According to r²SCAN, a Ga atom (bonded to 4 O; to 6 O without the defect; 2.25 Å from the defect) at an O vacancy with one H 2.5 Å away (charge -1; as H on metal; the missing O was bonded to 2 In, 1 Ga and 1 Zn; the metals nearest to the vacant site are In at 1.8 Å, In at 1.9 Å, Ga at 2.3 Å, Zn at 2.5 Å and Zn at 3.7 Å) in amorphous In-Ga-Zn oxide (In:Ga:Zn = 1:3:2) (remark: not checked against measurements; a learned potential made the glass; metals trap two of the electrons, and in HSE06 such forms are almost never as stable as charge +1; without the cell's charged background, about 0.2 eV higher per unit of positive charge; with the core hole its sign may differ) has an initial-state Ga 1s core-level binding energy shift relative to the Ga average in the defect-free film of -0.03 eV and an initial-state Ga 1s core-level binding energy shift relative to the same atom in the defect-free structure of 0.42 eV. According to r2SCAN on r2SCAN+rVV10 geometries, an Al atom (in C4H10Al; bonded to 2 C, and to 2 O of the surface) of the adsorbed product of the step O-H* + AlEt3 → O-AlEt2* + C2H6 on a-Ta2O5 (4.7 OH/nm²) (coverage 0.79 per nm²) (remark: one small patch, and a learned potential made the glass; the surface is metastable, as it has a lower form; the product may have lower forms) has a Q_Bader of Al (ground state) of 2.36 e, a QTAIM charge of Al in the presence of the core hole, including the hole's charge of 2.56 e and a ΔN_Bader of the adsorbate (core-hole state minus ground state, overestimates charge transfer) of 0.25. At the level of a mean-field microkinetic model on rev-vdW-DF2 (worse than guessing on published processes), thermal ALD of CuAl2 on Al/Cu-terminated θ-CuAl2(101) from Cu(hfac)2, then Al(CH3)3, then H2 (doses: 10 Pa for 2 s then 100 Pa for 10 s then 100 Pa for 10 s, with 5 s purges, hfac: hexafluoroacetylacetonate) (remark: this model missed its lab check; the precursor already loosens a ligand as it lands; the model has no sink for the precursor's carbon, so any that stays limits growth; saturation is unsure, as dense layers rebuild the surface; the cycles deposit an excess of the co-reactant's metal, with solid Al2O3 favoured; the co-reactant alone keeps depositing its own metal; not yet steady) shows a net per-cycle Al growth at 400 °C of 3.6 atoms/nm² and a net per-cycle Cu growth at 400 °C of 0.0058 atoms/nm². At the r²SCAN level, an O atom (bonded to 1 In and 3 Zn; 3.18 Å from the defect) (the higher in shift of 2 such) at an O vacancy holding one H (charge -1; as H on metal; the missing O was bonded to 3 In and 2 Zn; nearest metals In at 1.8 Å, Zn at 2.1 Å, In at 2.3 Å, In at 2.8 Å and Zn at 2.9 Å) in amorphous In-Zn mixed oxide with a molar In-to-Zn ratio of 1:2 (remark: not checked against measurements; a learned potential made the glass; it may ionize in a larger cell; metals trap two of the electrons, and in HSE06 such forms are almost never as stable as charge +1; without the cell's charged background, about 0.2 eV higher per unit of positive charge; with the core hole its sign may differ) shows an initial-state O 1s core-level binding energy shift relative to the O average in the defect-free film of 0.41 eV and an initial-state O 1s core-level binding energy shift relative to the same atom in the defect-free structure of 0.17 eV. At the RPBE level, V_Ag-mediated Sn_Ag diffusion in Ag (path: the lowest for long-range travel) (remark: a rival form or path lies close; the same calculation in PBEsol missed its lab check) shows a ΔP_min, lowest principal value of the transition-state elastic dipole tensor less the orientational average of the ground-state one (P > 0 for expansion) of 0.0 eV, an intermediate principal value of the saddle-point elastic dipole tensor relative to the orientation-averaged ground state (positive = expansive) of 0.4 eV and a largest eigenvalue of ΔPij = Pij(saddle) − ⟨Pij(ground state)⟩ averaged over orientations (positive for lattice expansion) of 4.9 eV. At the ωB97M-V/SMD//B3LYP-D4 level, the aqueous cleavage of the Si-Si bond of Si(OH)F-Si on an edge of a ten-atom cage cut from silicon and capped with H, as on a (100) face (a cluster model of silicon) by acid hydrolysis with H3O⁺ (3 further explicit waters, etchant at 1 mol/L, associative path) (remark: this method missed its lab check; probably too high, as the hydronium must stay beside the bond) shows a free energy of the pre-reaction complex with respect to the isolated reactants at 25 °C of 31.7 kJ mol⁻¹, an activation free energy from the separated reactants to the first transition state (Si–O bond formation) at 25 °C of 66.4 kJ mol⁻¹, a Gibbs free energy of the first intermediate (adduct) relative to the separated reactants at 25 °C of 60.2 kJ mol⁻¹, a Gibbs free energy of the second intermediate (adduct) relative to the separated reactants at 25 °C of 98.4 kJ mol⁻¹, a G(TS3) − G(separated reactants), Si–Si breaks, 25 °C of 119.1 kJ mol⁻¹ and a ΔG(INT3) vs. separated reactants (bond broken, new group on the center, 25 °C) of 113.7 kJ mol⁻¹. According to HSE06 on r2SCAN geometries, an O atom (bonded to 2 Ga and 2 Zn at 1.83 to 2.43 Å) in amorphous Ga-Zn mixed oxide with a molar Ga-to-Zn ratio of 1:2 (defect-free, quenched sample 6) (remark: such values missed their lab check; a learned potential made the glass) has a C_Q(¹⁷O) of 5.25 MHz. According to r2SCAN ΔSCF, the nearest metal to an H on metal at an O vacancy holding one H (charge -1; with two electrons trapped on metals) in amorphous In-Ga oxide (In:Ga = 2:1) (remark: not checked against measurements; a learned potential made the glass; without the cell's charged background, about 0.2 eV higher per unit of positive charge; most sites may ionize in a larger cell; some sites aren't minima in HSE06; some sites include a lasting rearrangement of the glass; most sites are probably less stable than at charge +1) has an average Ga 2p chemical shift at 15 gallium sites from the mean gallium binding energy in the defect-free film of -0.22 eV, a Ga 2p CLS (min. of 15 Ga sites, site BE minus average Ga BE in the defect-free film) of -0.56 eV, a highest Ga 2p core-level shift among 15 Ga sites, relative to the mean Ga 2p binding energy of the defect-free film of 0.48 eV, a site-averaged gallium 2p core-electron binding energy shift (ΔCEBE) for the 5 sites bonded to 3 oxygen and 1 hydrogen atoms, relative to the gallium mean in the defect-free film of -0.31 eV and a site-averaged gallium 2p core-electron binding energy shift (ΔCEBE) for the 8 sites bonded to 4 oxygen and 1 hydrogen atoms, relative to the gallium mean in the defect-free film of -0.12 eV. At the PBEsol on r2SCAN+rVV10 geometries level, a ferroelectric o-phase (Pca21) Hf0.5Zr0.5O2 (001) layer between two grounded W (110) contacts (8 cation planes thick, ordered alloy, bcc W strained to fit the film, single domain, polarization counted from cubic fluorite, with Sn in place of all the outermost cations at its top interface, polarized toward the top interface) (remark: the same calculation in HSE06 missed its lab check; an interface reacted) shows an EC − EF at the interface that the polarisation points away from of 1.54 eV, a φBn at the interface where P points from the film into the electrode of 2.18 eV, an EF − EV at the interface that the polarisation points away from of 2.57 eV and a hole barrier height for polarization directed toward the interface of 1.94 eV. According to PBEsol at r2SCAN's lattice, S incorporated on the O sublattice (SO) in alpha-quartz SiO2 (charge +1, C1 symmetry) has a ⟨d(S–Si)⟩ over 2 Si neighbors of the defect S of 2.167 Å. According to rev-vdW-DF2, an ordered monolayer of the thiol C12H26S (R-SH → RS* + H*, R = dodecyl, H* on a surface anion) on bare (010) facet of the β polymorph of Ga2O3 (1.46 molecules per nm², 1 per cell) (remark: not checked against measurements; the uncoated surface has a lower, rebuilt form) has a grafting energy per molecule from the vapour onto the ungrafted surface (favourable when negative) of -3.69 eV and a grafting energy per unit area from the vapour onto the ungrafted surface (negative = favourable) of -5.4 eV/nm². At the HSE06 (partly with r2SCAN force constants) + T-matrix and Boltzmann transport level, Sb incorporated on the Zn sublattice (SbZn) in ZnSe (charge +1, no free-carrier scattering, 1e20 defects/cm³, 300 K, relaxation-time approximation) (remark: the same calculation in r2SCAN missed its lab check on dopants that give free carriers; the defect's scattering is probably a little low; from a small supercell, whose images affect the defect strongly) shows an upper cutoff frequency for 50% of the cumulative phonon thermal conductivity of 1.9 THz and a Λph at 50% cumulative κph of 53 nm. At the r²SCAN level, the 36 In atoms in amorphous In-Ga-Zn oxide (In:Ga:Zn = 3:2:1) (defect-free, quenched sample 6) (remark: not checked against measurements; a learned potential made the glass) shows an average initial-state In 1s binding energy shift of the 19 atoms coordinated by 5 O, relative to the average over all In atoms of 0.03 eV and an average initial-state In 1s binding energy shift of the 16 atoms coordinated by 6 O, relative to the average over all In atoms of -0.06 eV. According to binary-encounter-Bethe (BEB) theory on G0W0 levels//ωB97X-D3(BJ), gaseous CuH2 (name: copper dihydride) (remark: not checked against measurements) has a Maxwellian electron-impact ionization rate coefficient at Te = 2 eV of 1.1e-16 m³/s, a Maxwellian electron-impact ionization rate coefficient at Te = 3 eV of 8.7e-16 m³/s, a Maxwellian electron-impact ionization rate coefficient at Te = 5 eV of 5.5e-15 m³/s and a Maxwellian electron-impact ionization rate coefficient at Te = 10 eV of 2.8e-14 m³/s. At the DD-RSH-CAM level, B incorporated on the Ga sublattice (BGa) in ordered Ga0.125Al0.875N [No. 8] (an ordered alloy) shows a 0–0 transition energy for electron capture starting from charge state +1 of 4.71 eV, a reorganization energy for electron capture by the q = +1 defect of 1.33 eV, a mean phonon energy of the q → q − 1 electron-capture transition with q = +1 of 62 meV, a Huang–Rhys factor S (lower bound, electron capture, q = +1) of 21.4, a classical barrier for nonradiative electron capture in the +1 charge state of 2.14 eV and a PL peak position for radiative electron capture by the +1 charge state of 3.38 eV. At the r2SCAN+rVV10 level, the polar Pca2₁ phase of Hf0.5Zr0.5O2 with 6.25 cat.% Mg and compensating vacancies on 3.12% of O sites (clamped to the polar phase's (001) plane at 0% biaxial strain, in its own lowest orientation, one quasi-random Hf15Zr15Mg2O62 cell) shows an average Bader charge of Mg of 1.77 e, an average Bader charge of Hf of 2.72 e, an average Bader charge of Zr of 2.69 e and an average Bader charge of O of -1.37 e.